The reaction SiH2CH3* + H* → SiH2* + CH4(g) (elimination from an adsorbed fragment; the group's CH3 leaves with the other site's H) at neighbouring atoms of two dimers in one row (Ge-SiH2CH3 and Ge-H) on H-terminated Ge(001)-(2×1) except at the reaction site (surface supercell of 2.56 nm²) was studied in HSE06-D3(BJ)//r2SCAN+rVV10 with a ωB97M-V cluster correction (remark: not checked against measurements; a lower path may exist; a spin crossing wasn't calculated; a state with two lone dangling bonds may have a lower, spin-polarized form; other bonds change too; the path's product lies well above the lowest), where its reverse activation barrier measured from the adsorbed final state equals 1.28 eV.
The etch step Cl(g) → Cl (on its neighbour Si), with none of the surface's bonds parted (the first reaction of Cl• near the Si-Si back bond of (*Si)2SiF2; once the site has reacted with 1 F2) on mono-F-terminated Si(100)-(2×1) (one F bonded to each dimer atom) (cell area 1.18 nm²) was studied in RPBE//r2SCAN+rVV10 (remark: r2SCAN+rVV10 missed its lab check on barriers; a barrierless path may exist; a lower path may exist; another bond may react more easily; its electronic state is in doubt; semilocal DFT tends to lower or remove radicals' barriers; the etchant has already bound at the start; the path was followed in a higher electronic state; the saddle covers only part of the step; the saddle may be that of another motion), where its reverse activation barrier, Ea,rev equals 0.09 eV.
Within HSE06-D3(BJ)//r2SCAN+rVV10, the reaction O-ZnEt* + H2O2 → O-Zn(OEt)* + H2O (oxidant's insertion; following O-H* + ZnEt2 → O-ZnEt* + C2H6; the grafted Zn is bonded to one O and one OH of the surface) on hydroxylated wz-ZnO(0001) with 5.6 bridging OH per nm² (surface supercell of 1.08 nm²) (remark: not checked against measurements; a higher saddle may lie on the way; other bonds change too; the polar slab has an unscreened field; the saddle covers only a later part of the step; the saddle covers only part of the step) is found to have a reverse activation barrier measured from the adsorbed final state of 3.44 eV.
The reaction O-H* + O-AlBr2* → (O)2AlBr* + HBr (later ligand exchange; following O-H* + AlBr3 → O-AlBr2* + HBr; the grafted Al is bonded to one O and one OH of the surface) on amorphous SiO2 with 4.1 OH per nm² (1.45 nm² cell) was studied in ωB97M-V//r2SCAN+rVV10 (remark: r2SCAN+rVV10 missed its lab check on barriers; one patch of a glass that a learned potential made; other bonds change too), where its reverse activation barrier measured from the adsorbed final state equals 0.31 eV and its effective energy barrier including the desorption step (largest climb from any state to any later state) equals 1.77 eV.